Computed values

MnB (space group Cmcm), (001) surface, 17.6 Å film by PET-OMat-S (machine-learned potential) -> surface energy 3.14 J/m²